Calculated properties

F atom elimination from XeF3 upon gas-phase electron capture to leave the XeF2⁻ anion was studied in PBE0-D3(BJ)//ωB97X-D3(BJ) (remark: not checked against measurements), where its thermochemical onset at 0 K equals -2.40 eV.

Interstitial H next to interstitial H in Si2N2O (space group Cmc21) (charge +1, spin 1/2, about C1 symmetry, nucleus: O with 2 Si at 1.62 to 1.63 Å, 2.22 Å from the atom with the most spin) was studied in PBEsol on HSE06 geometries (remark: this charge is never the stable one), where its Fermi contact hyperfine coupling a_iso of ¹⁷O equals -26.8 MHz, its A_dip(¹⁷O) (A∥ = A_iso + 2A_dip) equals -8.11 MHz, its ¹⁷O quadrupolar coupling constant CQ equals -4.90 MHz and its integrated spin magnetization in the atom's Voronoi volume equals 0.047 electrons.

Within rev-vdW-DF2, untwisted (0°) bilayer InSe under in-plane interlayer translation from AbbA BccB to AbbA CaaC (ε_biaxial = +4%, registry given bottom first, anions in caps) (remark: not checked against measurements; sensitive to the choice of valence shells) is found to have an interlayer binding energy Eb of 16.14 meV Å⁻², an interlayer slip barrier of 26.36 meV per unit cell, an areal sliding energy barrier of 1.729 meV Å⁻² and a τ_max for interlayer sliding of 360 MPa.

Within DFT (r2SCAN), the recoil ejection of O from the surface of α-cristobalite SiO2(101) with 4.9 Si-H per nm² (1.63 nm² slab at 0 K, O launched along the outward normal from 1.34 Å below the top atom, 2 bonds to substrate Si) (remark: not checked against measurements) is found to have an energy to remove a neutral O atom to infinity without relaxation of 9.51 eV.

Within r²SCAN on r²SCAN+rVV10 geometries, a surface Co atom (bonded to 9 Co, and to Cl and Mo of the adsorbate; 0.1 Å above the adsorbate-free surface's top heavy atom; one of 4 alike) beside intact adsorbed MoCl5 on adsorbate-free Co (0001) facet (adsorption density 1.19 nm⁻²) (remark: at best metastable, as a reacted form is lower) is found to have a ground-state q_Bader(Co) of 0.10 e, a Bader charge on Co in the core-hole state, including the charge of the hole of -0.01 e, a local spin moment ms(Co) in the ground state of 1.77 μB, an on-site spin magnetic moment μs of Co (XPS final state, with core hole) of 0.44 μB and a max–min spread in initial-state Co 2p3/2 chemical shifts among like atoms of 0.08 eV.

The reaction P=O + NH3 → P(NH2)-OH of one molecule with one P=O bond in B- and P-doped silica glass with B:P:Si = 3:2:14 (simulated as Si28B6P4O75) (at one 1.45 Å bond picked for a low transition state, with the attacked P bonded to O at 1.45, O at 1.56, O at 1.57 and O at 1.58 Å, and the double bond's O to P at 1.45 Å, the 2nd of 2 such) was studied in PBE0-D3(BJ) on r²SCAN+rVV10 geometries (remark: barely checked against measurements; the glass is a bond-switching model; probably about 0.2 eV too low, to judge by coupled cluster on molecules), where its reaction barrier measured from the free molecule and the empty glass equals 1.00 eV and its barrier height from the molecule's lowest-energy configuration adjacent to the bond equals 1.41 eV.

the reaction WOS(g) + e⁻ → WS⁺(g) + O⁻(g) + e⁻ was studied in r²SCAN-D4//ωB97X-D3(BJ) (remark: not checked against measurements; a ground state's spin is unsure), where its thermochemical onset at 0 K equals 13.26 eV.

The band of the Si-H stretch of SiH bonded to three Si (2 modes per cell) at the reacting site after the step Si-H* + Hf(NEtMe)4 → Si-Hf(NEtMe)3* + HNEtMe on hydrogen-terminated silicon (100)-(2×1) with one hydrogen atom at each end of every dimer (slab model with a cell area of 1.2 nm²) was studied in r²SCAN+rVV10 (remark: the product may have lower forms), where its mean length of the bonds involved in the stretch equals 1.496 Å and its Cartesian spring constant between the bonded atoms along the internuclear axis equals 15.7 eV/Å².

a single Mo adatom at a close-packed step of Ir(100) was studied in transition-state theory on r²SCAN+rVV10 (remark: this method missed its lab check on barriers), where its intralayer hop rate per path on the terrace, 25 °C equals 4.1e-11 s⁻¹, its intralayer hop rate per path on the terrace, 100 °C equals 1.7e-06 s⁻¹, its intralayer hop rate per path on the terrace, 250 °C equals 0.31 s⁻¹ and its intralayer hop rate per path on the terrace, 400 °C equals 250 s⁻¹.

the Sn–O bond-breaking reaction of Sn(OH)3-OSn(OH)3 (SnO2 cluster model) in water with NH2OH as the O-nucleophile (3 additional explicit waters, etchant concentration 1 mol/L, via initial coordination of the entering group to the metal) was studied in LC-ωPBE-D3(BJ)/SMD//B3LYP-D4 (remark: this method missed its lab check; includes the metal's uptake of water; the metal may hold too few waters; forms with a further bridge, which can be much lower, were left out), where its free-energy change from the separated reactants to the third intermediate at 25 °C (scissile bond intact, incoming non-water group coordinated to the metal) equals -48.5 kJ/mol and its Gibbs energy ΔG of the post-reactive complex relative to the reactants at infinite separation (25 °C) equals -48.9 kJ/mol.

Within DFT-PBEsol, B diffusion along the Σ3(111)[1-10] symmetric tilt GB in bcc Mo (remark: the same calculation in r2SCAN missed its lab check) is found to have a Q along [1-10] (formation + migration) of 1.98 eV, a Q along [11-2] (formation + migration) of 2.02 eV, an activation energy in the easiest direction minus the bulk value of 0.75 eV and a ΔQ + E_seg for the direction of lowest activation energy, with ΔQ = Qgb − Q_bulk of -2.04 eV.

An In atom (bonded to 6 O at 2.08 to 2.25 Å) in amorphous multicomponent oxide with In, Ga and Zn cations in a mole ratio of 1:4:1 (quenched, defect-free, sample ID 2) was studied in r²SCAN with semicore states (remark: such values missed their lab check, which had only other elements; a learned potential made the glass), where its indium-115 quadrupolar coupling C_Q equals 162 MHz.

Within ωB97M-V//PBE0-D3(BJ), the gas-phase reaction Sn(NH2)(NMe2)3 → Sn(NH2)(NMe2)2 + NMe2 (remark: not checked against measurements) is found to have a bond strength as the dissociation enthalpy at T = 298 K of 240.0 kJ/mol, a Gibbs free energy change of the reaction at 298 K and 1 bar of 181 kJ/mol, a Gibbs free energy change of the reaction at 500 K and 1 bar of 140 kJ/mol and a Gibbs free energy change of the reaction at 700 K and 1 bar of 98 kJ/mol.

Within ωB97M-V//ωB97X-D3(BJ), the gas-phase dissociative ionization e⁻ + Co(MeCp)H → Co(MeCp) + H⁺ + 2 e⁻ (remark: not checked against measurements) is found to have a thermochemical onset at 0 K of 16.48 eV.

Within DFT (r2SCAN), an In atom (bonded to 6 O; 3.74 Å from the defect) at interstitial H (charge -1; as H on metal; nearest metals In at 1.9 Å, In at 2.1 Å, In at 3.6 Å, In at 3.7 Å and In at 3.8 Å) in amorphous In-Zn oxide (In:Zn = 2:1) (remark: not checked against measurements; a learned potential made the glass; usually not the lowest form at this charge; without the cell's charged background, about 0.2 eV higher per unit of positive charge; with the core hole its sign may differ) is found to have an initial-state In 1s binding energy relative to the average for indium in the defect-free film of -0.08 eV and an In 1s binding energy shift in the initial-state approximation, relative to the same atom without the defect of -0.12 eV.

Within LAK with a full core hole on r²SCAN geometries, an O atom (neighbours Ga at 1.89 Å (which has 5 O), Ga at 2.05 Å (5 O), Ga at 2.07 Å (4 O), Ga at 2.16 Å (5 O); 3.45 Å from the defect) at an O vacancy (charge +2; the missing O was bonded to 3 Ga; nearest metals Ga at 2.4 Å, Ga at 2.5 Å, Ga at 2.6 Å, Ga at 3.5 Å and Ga at 3.5 Å) in a-Ga2O3 (broadened by 1 eV, energy scale aligned to the experimental peak of ZnO) (remark: such values missed their lab check; a learned potential made the glass; includes a lasting rearrangement of the glass) is found to have an onset energy of the oxygen K-edge NEXAFS spectrum at the 0.25 Mb level of 532.10 eV, a normalized first moment of the O K-edge XAS spectrum over 528–548 eV of 538.91 eV, a location of the 1st of 3 maxima in the O K-edge absorption cross-section of 534.1 eV, an O K-edge XAS peak position (peak 2 of 3) of 537.1 eV and a photon energy at the 3rd of 3 O K-edge absorption maxima of 541.0 eV.

Within optB88-vdW//rev-vdW-DF2, the reaction SiCl3* → SiCl2* + Cl* on Si-terminated ZrSi2(021) (axes c < a < b) (remark: not checked against measurements) is found to have a surface reaction energy ΔE, each adsorbate in its own cell of -0.58 eV.

Within HSE06 on r²SCAN+rVV10 geometries, (P + N)-doped rutile TiO2 (8-f.u. cell, 1 Ti replaced with P, 1 O replaced with N) (most stable configuration found, fully relaxed cell, P1 symmetry) (remark: not checked against measurements) is found to have a theoretical VBM–CBM gap of 3.1 eV.

Within rev-vdW-DF2, the reaction Ta(NH2)F5* → Ta(NH2)F4* + F* on N-terminated ε-TaN(10-11) (remark: the path may not begin at the reactant's pose; the saddle is mainly another motion than the bond's breaking) is found to have a TS Ta···F distance (bond cleavage) of 2.43 Å, an abs(ν_imag) at the TS, rigid slab of 44 cm⁻¹, a q_Bader(ads) at the TS of -1.23 e and an E_ZPE(TS) − E_ZPE(IS) of -0.02 eV.

SrTiO3 crystallized in a perovskite lattice ((001)-oriented film under -0.5% biaxial strain, space group I4cm) was studied in r²SCAN+rVV10 (remark: not checked against measurements), where its O-projected weight of the valence band edge equals 0.98 and its Ti contribution to the conduction band minimum equals 0.95.

Within r²SCAN+rVV10//rev-vdW-DF2, CCHCH(C)O* → CCHCHO* + C* on Ru(0001) (remark: the same calculation in rev-vdW-DF2 missed its lab check) is found to have an activation energy (Ea) relative to the adsorbed reactant state of 0.72 eV.

Within binary-encounter-Bethe (BEB) theory on Hartree-Fock orbitals with an ωB97M-V threshold, gaseous InMeF (name: fluoro(methyl)indium) (remark: not checked against measurements) is found to have a Maxwellian electron-impact ionization rate coefficient at Te = 2 eV of 2.9e-16 m³/s, a Maxwellian electron-impact ionization rate coefficient at Te = 3 eV of 1.8e-15 m³/s, a Maxwellian electron-impact ionization rate coefficient at Te = 5 eV of 1e-14 m³/s and a Maxwellian electron-impact ionization rate coefficient at Te = 10 eV of 5e-14 m³/s.

Within rev-vdW-DF2, an ordered monolayer of the phosphonic acid C18H39O3P (R-PO(OH)2 → RPO3H* + ½ H2, R = octadecyl) on bare Ag(111) (4.63 molecules per nm², 1 per cell) is found to have a number of tail bonds in the gauche conformation of 0 per cell, an average number of bonds to the surface of 2 per molecule and a bond length ⟨r(O_mol–Ag_surf)⟩ of 2.25 Å.

the gas-phase ion-pair formation e⁻ + GeH2(iPr) → GeH(iPr)⁺ + H⁻ + e⁻ was studied in PBE0-D3(BJ)//ωB97X-D3(BJ) (remark: not checked against measurements), where its thermochemical onset at 0 K equals 9.63 eV.